Simulation summary

amorphous oxide of In and Ga in the atomic ratio 1:5, O atom (neighbours Ga at 1.86 Å (which has 4 O), Ga at 1.91 Å (4 O), Ga at 1.94 Å (4 O); 2.72 Å from the defect) at an O vacancy with one H 3.0 Å away (charge -1; as H on metal; the missing O was bonded to 3 Ga; the metals nearest to the vacant site are Ga at 1.4 Å, Ga at 1.7 Å, Ga at 2.2 Å, Ga at 3.5 Å and Ga at 3.5 Å) by DFT-r2SCAN (remark: such values missed their lab check; a learned potential made the glass; metals trap two of the electrons, and in HSE06 such forms are almost never as stable as charge +1; includes a lasting rearrangement of the glass) => ¹⁷O quadrupole coupling C_Q (eQV_zz/h) 6.55 MHz, asymmetry parameter η of the electric field gradient tensor 0.22
amorphous In-Ga-Zn oxide (In:Ga:Zn = 2:1:2), O atom (bonded to 1 In, 1 Ga and 2 Zn; 3.70 Å from the defect) at an O vacancy with one H 2.9 Å away (charge -1; as H on metal; the missing O was bonded to 2 Ga and 1 Zn; the metals nearest to the vacant site are In at 2.1 Å, In at 2.1 Å, Zn at 2.2 Å, Zn at 3.3 Å and Ga at 3.4 Å) by HSE06 on r2SCAN geometries (remark: such values missed their lab check; a learned potential made the glass; it may ionize in a larger cell; metals trap two of the electrons, and in HSE06 such forms are almost never as stable as charge +1; includes a lasting rearrangement of the glass) => ¹⁷O quadrupole coupling C_Q (eQV_zz/h) -2.26 MHz
amorphous oxide of In and Zn in the atomic ratio 1:5, O atom (bonded to 2 In and 2 Zn; 3.71 Å from the defect) at an O vacancy holding one H (charge +1; as H on metal; the missing O was bonded to 2 In and 2 Zn; nearest metals Zn at 2.0 Å, In at 2.2 Å, Zn at 2.3 Å, In at 2.4 Å and In at 2.8 Å) by DFT-r2SCAN (remark: such values missed their lab check; a learned potential made the glass) => ¹⁷O quadrupole coupling C_Q (eQV_zz/h) -2.77 MHz, asymmetry parameter η of the electric field gradient tensor 0.45
amorphous Ga-Zn oxide (Ga:Zn = 1:1), O atom (bonded to 1 Ga and 3 Zn at 1.85 to 2.12 Å), defect-free, quenched sample 8 by LAK on r2SCAN geometries (remark: such values missed their lab check; a learned potential made the glass; the sign means little, as η is near 1) => ¹⁷O quadrupole coupling C_Q (eQV_zz/h) -2.55 MHz
a-InGaZnO (In:Ga:Zn = 1:1:4), O atom (bonded to 2 In and 2 Zn; 2.90 Å from the defect) at an O vacancy holding two H (charge 0; as two H on metals; the missing O was bonded to 2 In and 2 Zn; nearest metals In at 2.0 Å, Zn at 2.1 Å, Zn at 2.2 Å, In at 2.9 Å and Ga at 3.1 Å) by LAK on r2SCAN geometries (remark: such values missed their lab check; a learned potential made the glass) => ¹⁷O quadrupole coupling C_Q (eQV_zz/h) -3.52 MHz
a-InGaZnO (In:Ga:Zn = 3:2:1), O atom (bonded to 3 Ga; 3.82 Å from the defect) at interstitial H (charge -1; as H on metal; nearest metals Zn at 1.7 Å, In at 1.8 Å, In at 2.6 Å, In at 3.3 Å and Ga at 3.7 Å) by DFT-r2SCAN (remark: such values missed their lab check; a learned potential made the glass; usually not the lowest form at this charge) => ¹⁷O quadrupole coupling C_Q (eQV_zz/h) 5.74 MHz, asymmetry parameter η of the electric field gradient tensor 0.27
a-InGaZnO (In:Ga:Zn = 2:3:1), O atom (bonded to 2 In and 2 Zn; 2.91 Å from the defect) at an O vacancy (charge 0; the missing O was bonded to 3 In; nearest metals In at 1.8 Å, In at 2.0 Å, In at 2.5 Å, Zn at 3.4 Å and Ga at 3.5 Å) by HSE06 on r2SCAN geometries (remark: such values missed their lab check; a learned potential made the glass) => ¹⁷O quadrupole coupling C_Q (eQV_zz/h) 2.65 MHz
amorphous oxide of In and Zn in the atomic ratio 5:1, O atom (bonded to 4 In; 2.98 Å from the defect) at an O vacancy holding one H (charge +1; as H on metal; the missing O was bonded to 3 In; nearest metals In at 2.1 Å, In at 2.3 Å, In at 2.4 Å, Zn at 3.1 Å and In at 3.8 Å) by LAK on r2SCAN geometries (remark: such values missed their lab check; a learned potential made the glass) => ¹⁷O quadrupole coupling C_Q (eQV_zz/h) -2.19 MHz
amorphous oxide of In and Ga in the atomic ratio 3:1, O atom (bonded to 3 In and 1 Ga; 1.95 Å from the defect) at an O vacancy (charge +2; the missing O was bonded to 3 In and 1 Ga; nearest metals In at 1.9 Å, In at 2.2 Å, Ga at 2.4 Å, In at 2.6 Å and In at 3.3 Å) by LAK on r2SCAN geometries (remark: such values missed their lab check; a learned potential made the glass) => ¹⁷O quadrupole coupling C_Q (eQV_zz/h) 2.70 MHz
amorphous oxide of In and Ga in the atomic ratio 2:1, O atom (bonded to 2 In and 2 Ga; 2.39 Å from the defect) at an O vacancy holding one H (charge -1; as H on metal; the missing O was bonded to 3 In and 1 Ga; nearest metals In at 1.9 Å, Ga at 2.1 Å, In at 2.1 Å, In at 2.6 Å and In at 3.3 Å) by DFT-r2SCAN (remark: such values missed their lab check; a learned potential made the glass; the structure isn't a minimum in HSE06; it may ionize in a larger cell; metals trap two of the electrons, and in HSE06 such forms are almost never as stable as charge +1) => ¹⁷O quadrupole coupling C_Q (eQV_zz/h) 1.85 MHz, asymmetry parameter η of the electric field gradient tensor 0.42
amorphous oxide of In and Zn in the atomic ratio 1:2, O atom (bonded to 2 In and 2 Zn; 3.34 Å from the defect) at an O vacancy (charge 0; the missing O was bonded to 2 In and 1 Zn; nearest metals Zn at 1.6 Å, In at 1.7 Å, In at 1.8 Å, In at 3.3 Å and Zn at 3.6 Å) by DFT-r2SCAN (remark: such values missed their lab check; a learned potential made the glass) => ¹⁷O quadrupole coupling C_Q (eQV_zz/h) 1.66 MHz, asymmetry parameter η of the electric field gradient tensor 0.89
amorphous oxide of Ga and Zn in the atomic ratio 1:5, O atom (bonded to 4 Zn; 3.72 Å from the defect) (the higher in coupling of 2 such) at an O vacancy (charge +2; the missing O was bonded to 2 Ga and 1 Zn; nearest metals Ga at 2.1 Å, Zn at 2.6 Å, Zn at 3.0 Å, Ga at 3.3 Å and Zn at 3.4 Å) by HSE06 on r2SCAN geometries (remark: such values missed their lab check; a learned potential made the glass; the sign means little, as η is near 1) => ¹⁷O quadrupole coupling C_Q (eQV_zz/h) 2.68 MHz
amorphous oxide of Ga and Zn in the atomic ratio 1:2, O atom (bonded to 4 Zn; to 1 Ga and 3 Zn without the defect; 2.68 Å from the defect) at an O vacancy (charge +2; the missing O was bonded to 1 Ga and 2 Zn; nearest metals Zn at 1.7 Å, Ga at 2.6 Å, Zn at 3.1 Å, Zn at 3.2 Å and Ga at 3.3 Å) by HSE06 on r2SCAN geometries (remark: such values missed their lab check; a learned potential made the glass) => ¹⁷O quadrupole coupling C_Q (eQV_zz/h) 4.88 MHz
amorphous oxide of Ga and Zn in the atomic ratio 2:1, O atom (bonded to 2 Ga and 1 Zn at 1.85 to 2.00 Å) (the higher in coupling of 2 such), defect-free, quenched sample 8 by r2SCAN with semicore states (remark: such values missed their lab check; a learned potential made the glass) => ¹⁷O quadrupole coupling C_Q (eQV_zz/h) 5.92 MHz
amorphous In-Ga-Zn oxide (In:Ga:Zn = 1:1:2), O atom (bonded to 2 In, 1 Ga and 2 Zn; 3.29 Å from the defect) at an O vacancy with one H 3.1 Å away (charge -1; as H on metal; the missing O was bonded to 2 Ga and 1 Zn; the metals nearest to the vacant site are In at 1.8 Å, Zn at 2.1 Å, Ga at 2.7 Å, In at 3.0 Å and Ga at 3.1 Å) by HSE06 on r2SCAN geometries (remark: such values missed their lab check; a learned potential made the glass; it may ionize in a larger cell; metals trap two of the electrons, and in HSE06 such forms are almost never as stable as charge +1) => ¹⁷O quadrupole coupling C_Q (eQV_zz/h) -1.49 MHz
amorphous oxide of In and Zn in the atomic ratio 2:1, O atom (bonded to 3 In and 1 Zn; 3.24 Å from the defect) at an O vacancy holding one H (charge +1; as H on metal; the missing O was bonded to 4 In; nearest metals In at 2.1 Å, In at 2.2 Å, In at 2.4 Å, In at 2.8 Å and Zn at 3.7 Å) by DFT-r2SCAN (remark: such values missed their lab check; a learned potential made the glass; the structure isn't a minimum in HSE06) => ¹⁷O quadrupole coupling C_Q (eQV_zz/h) -2.09 MHz, asymmetry parameter η of the electric field gradient tensor 0.87
amorphous InGaZnO4 of low density (5.53 g/cm³), O atom (bonded to 2 In, 1 Ga and 1 Zn; 3.93 Å from the defect) at an O vacancy with one H 2.7 Å away (charge -1; as H on metal; the missing O was bonded to 2 In and 1 Zn; the metals nearest to the vacant site are Zn at 1.7 Å, In at 1.7 Å, In at 2.3 Å, Zn at 3.2 Å and In at 3.3 Å) by LAK on r2SCAN geometries (remark: such values missed their lab check; a learned potential made the glass; metals trap two of the electrons, and in HSE06 such forms are almost never as stable as charge +1) => ¹⁷O quadrupole coupling C_Q (eQV_zz/h) 1.33 MHz
a-InGaZnO (In:Ga:Zn = 3:1:2), O atom (bonded to 2 In, 1 Ga and 1 Zn; 2.51 Å from the defect) at an O vacancy holding two H (charge 0; as two H on metals; the missing O was bonded to 2 In, 1 Ga and 1 Zn; nearest metals In at 2.0 Å, In at 2.2 Å, Ga at 2.3 Å, Zn at 2.8 Å and Ga at 3.3 Å) by LAK on r2SCAN geometries (remark: such values missed their lab check; a learned potential made the glass; includes a lasting rearrangement of the glass) => ¹⁷O quadrupole coupling C_Q (eQV_zz/h) -1.92 MHz
amorphous oxide of In and Ga in the atomic ratio 1:1, O atom (bonded to 2 In and 1 Ga at 1.79 to 2.14 Å), defect-free, quenched sample 5 by LAK on r2SCAN geometries (remark: such values missed their lab check; a learned potential made the glass) => ¹⁷O quadrupole coupling C_Q (eQV_zz/h) 4.81 MHz
amorphous In-Ga-Zn oxide (In:Ga:Zn = 1:3:6), O atom (bonded to 3 Ga; 3.99 Å from the defect) at interstitial H (charge -1; as a hydroxyl; nearest metals Zn at 2.4 Å, Ga at 2.4 Å, Zn at 2.5 Å, Zn at 2.6 Å and Ga at 2.6 Å) by HSE06 on r2SCAN geometries (remark: such values missed their lab check; a learned potential made the glass; metals trap two of the electrons, and in HSE06 such forms are almost never as stable as charge +1; includes a lasting rearrangement of the glass) => ¹⁷O quadrupole coupling C_Q (eQV_zz/h) 6.39 MHz
amorphous oxide of In and Zn in the atomic ratio 1:3, O atom (bonded to 1 In and 3 Zn; 3.92 Å from the defect) at interstitial H (charge +1; as a hydroxyl; nearest metals Zn at 2.3 Å, Zn at 2.5 Å, Zn at 2.5 Å, Zn at 2.5 Å and In at 2.6 Å) by DFT-r2SCAN (remark: such values missed their lab check; a learned potential made the glass) => ¹⁷O quadrupole coupling C_Q (eQV_zz/h) -2.73 MHz, asymmetry parameter η of the electric field gradient tensor 0.47
a-InGaZnO (In:Ga:Zn = 10:1:1), O atom (bonded to 3 In and 1 Zn; 2.77 Å from the defect) at an O vacancy with one H 3.1 Å away (charge -1; as H on metal; the missing O was bonded to 4 In; the metals nearest to the vacant site are In at 1.7 Å, In at 1.9 Å, In at 2.2 Å, In at 3.1 Å and In at 3.7 Å) by DFT-r2SCAN (remark: such values missed their lab check; a learned potential made the glass; it may ionize in a larger cell; metals trap two of the electrons, and in HSE06 such forms are almost never as stable as charge +1) => ¹⁷O quadrupole coupling C_Q (eQV_zz/h) -2.46 MHz, asymmetry parameter η of the electric field gradient tensor 0.65
amorphous In-Ga-Zn oxide (In:Ga:Zn = 4:1:1), O atom (bonded to 2 In and 1 Ga; 2.72 Å from the defect) at interstitial H (charge -1; as H on metal; nearest metals Zn at 1.6 Å, In at 2.4 Å, Ga at 2.9 Å, In at 3.0 Å and In at 3.0 Å) by DFT-r2SCAN (remark: such values missed their lab check; a learned potential made the glass; usually not the lowest form at this charge) => ¹⁷O quadrupole coupling C_Q (eQV_zz/h) 3.24 MHz, asymmetry parameter η of the electric field gradient tensor 0.78
amorphous oxide of Ga and Zn in the atomic ratio 5:1, O atom (bonded to 2 Ga and 1 Zn; 3.80 Å from the defect) at an O vacancy with one H 2.4 Å away (charge -1; as H on metal; the missing O was bonded to 2 Ga and 1 Zn; the metals nearest to the vacant site are Ga at 1.5 Å, Zn at 1.7 Å, Ga at 2.1 Å, Ga at 2.6 Å and Ga at 2.9 Å) by LAK on r2SCAN geometries (remark: such values missed their lab check; a learned potential made the glass; metals trap two of the electrons) => ¹⁷O quadrupole coupling C_Q (eQV_zz/h) 4.75 MHz
a-InGaZnO (In:Ga:Zn = 1:4:1), O atom (bonded to 2 Ga and 1 Zn; 3.39 Å from the defect) at an O vacancy (charge 0; the missing O was bonded to 1 In, 2 Ga and 1 Zn; nearest metals Ga at 1.5 Å, Zn at 1.7 Å, Ga at 2.3 Å, In at 2.3 Å and Ga at 3.5 Å) by LAK on r2SCAN geometries (remark: such values missed their lab check; a learned potential made the glass) => ¹⁷O quadrupole coupling C_Q (eQV_zz/h) 3.73 MHz
amorphous In-Ga-Zn oxide (In:Ga:Zn = 5:1:3), O atom (of a hydroxyl; neighbours Zn at 1.98 Å (which has 4 O), In at 2.23 Å (6 O); H at 0.980 Å; 0.98 Å from the defect) at interstitial H (charge -1; as a hydroxyl; nearest metals Zn at 2.4 Å, Zn at 2.5 Å, In at 2.7 Å, In at 3.0 Å and Zn at 3.1 Å) by HSE06 on r2SCAN geometries (remark: such values missed their lab check; a learned potential made the glass; it may ionize in a larger cell; metals trap two of the electrons, and in HSE06 such forms are almost never as stable as charge +1) => ¹⁷O quadrupole coupling C_Q (eQV_zz/h) -6.08 MHz, asymmetry parameter η of the electric field gradient tensor 0.29
a-InGaZnO (In:Ga:Zn = 1:2:1), O atom (bonded to 2 Ga and 1 Zn; 3.07 Å from the defect) at an O vacancy (charge 0; the missing O was bonded to 1 In and 2 Ga; nearest metals Ga at 1.6 Å, In at 1.9 Å, Ga at 2.4 Å, Zn at 2.8 Å and In at 3.6 Å) by HSE06 on r2SCAN geometries (remark: such values missed their lab check; a learned potential made the glass) => ¹⁷O quadrupole coupling C_Q (eQV_zz/h) 4.55 MHz
amorphous In-Zn oxide (In:Zn = 1:1), O atom (bonded to 3 In and 1 Zn; 2.71 Å from the defect) at an O vacancy holding two H (charge 0; as two H on metals; the missing O was bonded to 3 In; nearest metals In at 1.9 Å, In at 2.3 Å, In at 2.4 Å, Zn at 3.2 Å and Zn at 3.3 Å) by DFT-r2SCAN (remark: such values missed their lab check; a learned potential made the glass; includes a lasting rearrangement of the glass; the sign means little, as η is near 1) => ¹⁷O quadrupole coupling C_Q (eQV_zz/h) -1.68 MHz, asymmetry parameter η of the electric field gradient tensor 0.95
amorphous In-Ga-Zn oxide (In:Ga:Zn = 2:1:3), O atom (bonded to 1 In and 3 Zn at 2.02 to 2.26 Å), defect-free, quenched sample 5 by r2SCAN with semicore states (remark: such values missed their lab check; a learned potential made the glass) => ¹⁷O quadrupole coupling C_Q (eQV_zz/h) 2.53 MHz
a-InGaZnO (In:Ga:Zn = 5:1:6), O atom (bonded to 1 In and 3 Zn; 3.02 Å from the defect) at an O vacancy holding one H (charge -1; as H on metal; the missing O was bonded to 2 In and 2 Zn; nearest metals Zn at 2.0 Å, In at 2.0 Å, Zn at 2.2 Å, In at 2.4 Å and Zn at 3.1 Å) by LAK on r2SCAN geometries (remark: such values missed their lab check; a learned potential made the glass; it may ionize in a larger cell; metals trap two of the electrons, and in HSE06 such forms are almost never as stable as charge +1) => ¹⁷O quadrupole coupling C_Q (eQV_zz/h) -1.84 MHz
amorphous oxide of In and Ga in the atomic ratio 1:2, O atom (bonded to 1 In and 2 Ga; to 1 In and 3 Ga without the defect; 3.22 Å from the defect) at an O vacancy (charge 0; the missing O was bonded to 2 In and 1 Ga; nearest metals In at 1.6 Å, Ga at 1.8 Å, In at 2.7 Å, Ga at 3.0 Å and Ga at 3.3 Å) by HSE06 on r2SCAN geometries (remark: such values missed their lab check; a learned potential made the glass) => ¹⁷O quadrupole coupling C_Q (eQV_zz/h) -2.71 MHz